Task: estimate the HSE result for CoZn2Sn [P42/mnm].
Answer: calculated band-gap energy 0.00 eV

Q: What does r²SCAN give for Mn3InAl5 [P4/nmm]?
A: The ΔE_f is -0.17 eV per atom.

Task: estimate the r²SCAN result for TiIr2O6 [P21/c].
Answer: net spin moment 0.00 Bohr magnetons per atom

Q: What does r2SCAN+rVV10 give for ordered GaAs0.8P0.2 [P6_3/mmc]?
A: The volume is 22.3 Å^3/atom.

Q: What does derived from r2SCAN and from the RPA on the volume (on r2SCAN's orbitals) give for AgBI4 [Cmcm]?
A: The contraction due to the RPA correction is 4.2 %.

Q: What does r²SCAN give for CaAs2Se4 [P21/c]?
A: The ρ_calc is 4.03 g/cc, the energy above the lowest-energy combination of other phases is 78 meV per atom and the E_coh per atom is 3.25 eV per atom.

Task: estimate the r2SCAN+DMFT at 600 K with a fixed double counting, paramagnetic result for NiPd5Hg4 [P4/m].
Answer: gap in the paramagnetic DMFT spectral function 0.0 eV, max. local √⟨m_z²⟩ (DMFT) 0.96 μB and largest long-time local moment (z component, paramagnetic DMFT) 0.45 μB

Task: estimate the r²SCAN result for MnRu3Si4 [R3].
Answer: maximum magnetic moment on an individual atom 3.13 μB, J_s 0.41 T, magnitude of the spin polarization at the Fermi level 37 % and energy change from FM to the most stable non-FM ordering 30 meV per magnetic atom